Simulation summary

Task: estimate the rVV10 result for a 2D form of ordered ScOCl<sub>0.5</sub>Br<sub>0.5</sub> [Pmm2, orthorhombic] (3-layer-thick film).
Answer: calculated smallest direct gap 3.071 eV

Task: estimate the GW (G₀W₀@r²SCAN) result for the (101) surface of rubidium mercury tin iodide (Rb<sub>2</sub>Hg<sub>2</sub>SnI<sub>4</sub>) [I4/mmm, tetragonal] (film thickness 6.3 Å).
Answer: calculated smallest direct gap 2.924 eV

Task: estimate the HSE06+D3(BJ) result for a sheet of Sb6S4Se2Te3 [Cm] (1 layer).
Answer: calculated smallest direct gap 1.179 eV and hole mass (harmonic mean over directions) 0.347 m_e

Q: What does hybrid DFT (HSE06) give for the (001) surface of barium titanium sulfide (BaTiS<sub>4</sub>) [C2/c, monoclinic] (film thickness 13.9 Å)?
A: The calculated smallest direct gap is 2.421 eV.

Q: What does hybrid DFT (HSE06) give for the (010) surface of InGaPSb [Cm] (10.6 Å film)?
A: The calculated smallest direct gap is 1.506 eV.

Task: estimate the optPBE-vdW result for Cs2TeCl4I2 [I4/mmm].
Answer: calculated smallest direct gap 2.200 eV

Task: estimate the DFT (PBEsol) result for the (110) surface of Al<sub>2</sub>NP [Pmc2<sub>1</sub>, orthorhombic] (film thickness 6.0 Å).
Answer: calculated smallest direct gap 2.224 eV

Task: estimate the hybrid DFT (HSE06) result for ordered PbS<sub>0.4</sub>Se<sub>0.2</sub>Te<sub>0.4</sub> [Imm2, orthorhombic].
Answer: calculated smallest direct gap 0.784 eV

Q: What does HSEsol give for the (11-20) surface of ordered GeS<sub>0.5</sub>Se<sub>0.25</sub>Te<sub>0.25</sub> [R3m, rhombohedral] (film thickness 9.8 Å)?
A: The calculated smallest direct gap is 1.489 eV.

Task: estimate the DFT (PBEsol) result for a (001)-oriented film of Sr<sub>2</sub>SbBr (~10 Å slab cut parallel to {100} of the cubic parent structure, with P occupying the outermost Sb sites).
Answer: calculated smallest direct gap 1.040 eV

Q: What does hybrid DFT (HSE06) give for the (010) surface of BeCuGaSe3 [Cm] (3.8 Å film)?
A: The calculated smallest direct gap is 2.759 eV.

Task: estimate the hybrid DFT (HSE06) result for the (100) surface of dicopper tin trisulfide (Cu<sub>2</sub>SnS<sub>3</sub>) [Cmc2<sub>1</sub>, orthorhombic] (film thickness 17.0 Å).
Answer: calculated smallest direct gap 1.078 eV

Q: What does MS0 give for ordered Ga<sub>0.5</sub>Al<sub>0.5</sub>Sb [I-42d, tetragonal]?
A: The calculated smallest direct gap is 1.171 eV.

Task: estimate the r²SCAN+D4 result for α-thorium chloride.
Answer: calculated smallest direct gap 4.239 eV

Q: What does hybrid DFT (HSE06) give for the (010) surface of ordered Cd<sub>0.8</sub>Zn<sub>0.2</sub>Se<sub>0.4</sub>Te<sub>0.6</sub> [Imm2, orthorhombic] (film thickness 4.4 Å)?
A: The calculated smallest direct gap is 2.505 eV.

Q: What does hybrid DFT (HSE06) give for MgCd<sub>2</sub>S<sub>2</sub>Te [P3m1, trigonal]?
A: The calculated smallest direct gap is 1.012 eV.

Q: What does hybrid DFT (HSE06) give for the (001) surface of ordered Sn<sub>0.5</sub>Ge<sub>0.5</sub>O<sub>2</sub> [C2/m, monoclinic] (film thickness 7.4 Å)?
A: The calculated smallest direct gap is 4.343 eV.

Task: estimate the DFT (r2SCAN) result for the (11-20) surface of LiLuSTe [P3m1, trigonal] (film thickness 12.2 Å).
Answer: calculated smallest direct gap 2.462 eV

Q: What does TASK give for the (11-20) surface of magnesium lead tin sulfide (MgPb<sub>3</sub>SnS<sub>5</sub>) [R3m, rhombohedral] (film thickness 8.1 Å) (remark: doubtful: the cells may differ in a second way, such as a distortion that only some of them made, so their differences needn't come from the stated change)?
A: The calculated smallest direct gap is 2.580 eV.

Task: estimate the HSE12 result for hafnium tin sulfide (HfSnS<sub>4</sub>) [P2<sub>1</sub>/m, monoclinic].
Answer: calculated smallest direct gap 2.711 eV

Q: What does DFT (r2SCAN) give for the (100) surface of potassium indium telluride (KInTe<sub>2</sub>) [I4/mcm, tetragonal] (film thickness 12.8 Å)?
A: The calculated smallest direct gap is 1.683 eV.

Task: estimate the hybrid DFT (HSE06) result for a (11-20)-oriented film of potassium rhodium fluoride (KRhF<sub>6</sub>) (about 8 Å thick, with chlorine in place of the outermost fluorine) (remark: doubtful: a missing or small moment may come from starting with too little spin, or none).
Answer: calculated smallest direct gap 0.873 eV

Task: estimate the TM result for the (010) surface of ordered In<sub>0.6</sub>Ga<sub>0.4</sub>P<sub>0.8</sub>Sb<sub>0.2</sub> [Cm, monoclinic] (film thickness 8.2 Å).
Answer: calculated smallest direct gap 1.222 eV

Task: estimate the HISS+SOC result for a 2D form of barium bismuth oxide (BaBi<sub>2</sub>O<sub>4</sub>) [C2/m, monoclinic] (2-layer-thick film).
Answer: calculated smallest direct gap 4.176 eV